Simulation summary

compound; case; functional; remark; result
amorphous SiO2 with 4.1 OH per 100 Å² of surface; reaction O-H* + Ru(C6H6)(chd) → O-Ru(chd)(C6H6·H)* (Ru(C6H6)(chd) = (benzene)(1,3-cyclohexadiene)ruthenium), 1.45 nm² cell; HSE06-D3(BJ)//r2SCAN+rVV10; "not checked against measurements; one patch of a glass that a learned potential made; the slab has a lower form"; reaction energy from the separated reactants to the adsorbed products -0.11 eV
amorphous WO3, OH coverage 4.1 nm⁻² (native WOx model); reaction butanal → C4H7O* + H* (as an enolate), 1.46 nm² cell; HSE06-D3(BJ)//r2SCAN+rVV10; "not checked against measurements; one patch of a glass that a learned potential made"; reaction energy from the separated reactants to the adsorbed products -0.22 eV
bare (001) face of TiSi2 in the C54 structure (Strukturbericht notation); "reaction [C4H9S]* + MoCl5 → Cl* + [C4H9S]MoCl4 at a full inhibitor layer of butanethiol (bound by BuSH → C4H9S* + H*; 5.1 per nm²), 1.57 nm² cell"; optB88-vdW//r2SCAN+rVV10; "not checked against measurements; other bonds change too; the slab has a lower form"; "reaction energy from the separated reactants to the adsorbed products -1.77 eV; energy of the separated products relative to the separated reactants 0.05 eV"
SiH3CH3(a) → SiH2CH3(a) + H(a) on the Si-terminated (112) face of the tetragonal polymorph of MoSi2; -; r2SCAN+rVV10//rev-vdW-DF2; not checked against measurements; energy of reaction with all species adsorbed separately -1.24 eV